Simulation summary

monoclinic Ag$_2$HgGeTeS$_3$ (Cm) by r2SCAN+rVV10 -> density ρ 6.06 g/cm3, signed distance to the hull of all other phases (positive above) 41 meV/atom, cohesive energy (E$_{coh}$) 3.08 eV/atom
tetragonal LaAuSb$_2$ (P4/nmm) by r2SCAN+rVV10 -> density ρ 9.21 g/cm3, cohesive energy (E$_{coh}$) 4.25 eV/atom, electronic density of states at the Fermi level N(E$_F$) 0.25 per eV per atom
shandite-type Ni$_3$Sn$_2$S$_2$ by r2SCAN+rVV10 -> density ρ 7.08 g/cm3, signed distance to the hull of all other phases (positive above) 3 meV/atom, cohesive energy (E$_{coh}$) 4.39 eV/atom, electronic density of states at the Fermi level N(E$_F$) 0.40 per eV per atom; vs measured: density = 6.97 g/cm³ (rhombohedral, calculated from X-ray cell)
cubic La$_3$Bi$_3$O$_{11}$ (Pn-3) by r²SCAN -> density ρ 7.96 g/cm3, signed distance to the hull of all other phases (positive above) 92 meV/atom, cohesive energy (E$_{coh}$) 5.13 eV/atom, electronic density of states at the Fermi level N(E$_F$) 0.23 per eV per atom
scheelite-type LuVO4 (I41/a) by r²SCAN -> density ρ 7.09 g/cm3, signed distance to the hull of all other phases (positive above) 21 meV/atom, cohesive energy (E$_{coh}$) 6.62 eV/atom; vs measured: LuVO4 (zircon type, I41/amd): density = 6.23 g/cm³
orthorhombic strontium metatantalate (SrTa$_2$O$_6$) (Pnma) by r²SCAN -> density ρ 7.64 g/cm3, signed distance to the hull of all other phases (positive above) -30 meV/atom, cohesive energy (E$_{coh}$) 7.16 eV/atom
tetragonal LiCuO (I4/mmm) by r2SCAN+U+rVV10 -> density ρ 4.30 g/cm3, signed distance to the hull of all other phases (positive above) -19 meV/atom
orthorhombic Sc$_9$Ni$_5$Ge$_8$ (Immm) by r²SCAN -> density ρ 5.72 g/cm3, signed distance to the hull of all other phases (positive above) 61 meV/atom, cohesive energy (E$_{coh}$) 4.92 eV/atom, electronic density of states at the Fermi level N(E$_F$) 0.46 per eV per atom
rhombohedral AgBi$_3$ (R-3m) by r2SCAN+rVV10 -> density ρ 10.45 g/cm3, signed distance to the hull of all other phases (positive above) 128 meV/atom, cohesive energy (E$_{coh}$) 2.57 eV/atom, electronic density of states at the Fermi level N(E$_F$) 0.47 per eV per atom
tetragonal Pd$_5$Cd$_3$ (I4/mmm) by r2SCAN+rVV10 -> density ρ 11.19 g/cm3, signed distance to the hull of all other phases (positive above) -1 meV/atom, cohesive energy (E$_{coh}$) 3.68 eV/atom, electronic density of states at the Fermi level N(E$_F$) 0.18 per eV per atom
hexagonal YPd$_2$In (P6$_3$/mmc) by r²SCAN -> density ρ 8.56 g/cm3, signed distance to the hull of all other phases (positive above) -22 meV/atom, cohesive energy (E$_{coh}$) 4.56 eV/atom, electronic density of states at the Fermi level N(E$_F$) 0.58 per eV per atom
Hf4BN3 (P4/mmm) by r²SCAN -> density ρ 13.08 g/cm3, cohesive energy (E$_{coh}$) 7.38 eV/atom, electronic density of states at the Fermi level N(E$_F$) 0.229 per eV per atom
cubic barium lutetium tantalate (Ba$_2$LuTaO$_6$) (Fm-3m) by r²SCAN -> density ρ 8.19 g/cm3, signed distance to the hull of all other phases (positive above) -100 meV/atom, cohesive energy (E$_{coh}$) 6.83 eV/atom
MgAl2O4 spinel (Fd-3m) by r²SCAN -> density ρ 3.58 g/cm3, signed distance to the hull of all other phases (positive above) -41 meV/atom, cohesive energy (E$_{coh}$) 6.15 eV/atom; vs measured: density = 3.6 g/cm³ (spinel, 296 K), cohesive energy = 6.101 eV per atom
rhombohedral ScInSe$_2$ (R-3m) by r2SCAN+rVV10 -> density ρ 5.26 g/cm3, signed distance to the hull of all other phases (positive above) 35 meV/atom, cohesive energy (E$_{coh}$) 4.42 eV/atom
Mg2ZnO3 (P-3m1) by r²SCAN -> density ρ 4.77 g/cm3, signed distance to the hull of all other phases (positive above) 33 meV/atom, cohesive energy (E$_{coh}$) 4.73 eV/atom